Compound; Space group; Functional; Lowest q = 0 optical phonon frequency ν_opt (minus sign if imaginary) [1/cm]
CuAlI4; I-4; HSE; 32.07
Mo3Sb; Pm-3n, #223; GGA-PBEsol; 107.3